Calculated properties

crystal; symmetry; functional; average DOS within approximately ±0.4 eV of the Fermi level [states/eV per atom]
Ga2 O1 Sc6; Fm-3m, cubic; r2SCAN+SOC; 0.982